Calculated properties

Q: What does LAK on r2SCAN geometries give for an H atom (neighbours Zn at 1.68 Å (which has 2 O), Ga at 1.73 Å (3 O); nearest O at 2.58 and 2.59 Å) at an O vacancy holding two H (charge +1; as two H on metals; the missing O was bonded to 1 Ga and 2 Zn; nearest metals Zn at 1.8 Å, Ga at 2.2 Å, Zn at 2.5 Å, Zn at 3.3 Å and Ga at 3.7 Å) in low-density non-crystalline InGaZnO4 (mass density 5.53 g/cm³) (remark: a learned potential made the glass; the structure isn't a minimum in HSE06; this form is never the stable one in HSE06)?
A: The s-orbital spin population in the atom's PAW sphere is 0.066 electrons.

Task: estimate the LAK on r2SCAN geometries result for an O atom (neighbours Zn at 1.93 Å (which has 4 O), Zn at 1.96 Å (3 O), Zn at 1.98 Å (4 O), In at 2.18 Å (5 O); 2.78 Å from the defect) at interstitial H (charge 0; as H on metal; nearest metals Zn at 1.6 Å, Zn at 1.7 Å, Zn at 2.8 Å, In at 2.9 Å and Zn at 3.4 Å) in amorphous In-Zn-O with In:Zn = 1:3 (remark: a learned potential made the glass; the structure isn't a minimum in HSE06; this form is never the stable one in HSE06).
Answer: s-orbital spin population in the atom's PAW sphere 0.003 electrons and atomic p spin population (PAW sphere) 0.089 electrons